Calculated properties

Calculations on orthorhombic Co₂Cu₃Pd₃ [No. 59] ((2+2) SL) with r2SCAN yield a formation energy of 0.02 eV atom⁻¹.
With rSCAN, we obtain for tetragonal MgMnSe₂ [No. 123] ((1+1) SL) (remark: not the ground state) a formation energy of -1.16 eV atom⁻¹.
Calculations on orthorhombic CoSeS [No. 31] with HSE06 (remark: doubtful: it includes the strain energy of another functional's geometry) yield a formation energy of -0.44 eV atom⁻¹.
Calculations on orthorhombic LiMgIr₄Sn₄ [No. 25] ((1+1) SL) with HSE06 (remark: doubtful: it includes the strain energy of another functional's geometry) yield a formation energy of -0.42 eV atom⁻¹.
In the lab, MoO2 (P21/c) shows a formation enthalpy of -588.9 kJ/mol (298 K). Calculations on rhombohedral MoO₂ (molybdenum dioxide) [No. 160] with RPA@r²SCAN yield a formation energy of -1.88 eV atom⁻¹.
With LDA, we obtain for orthorhombic YNiPtB₂C [No. 67] ((1+1) SL) (remark: doubtful: it includes the strain energy of another functional's geometry) a formation energy of -0.61 eV atom⁻¹.
Calculations on HfMoTa2O8 [P2/m] (1 + 1 superlattice) with r²SCAN+D3(BJ) yield a formation energy of -2.72 eV atom⁻¹.
Calculations on hexagonal SrCuP [No. 187] with RPA@r²SCAN yield a formation energy of -0.91 eV atom⁻¹.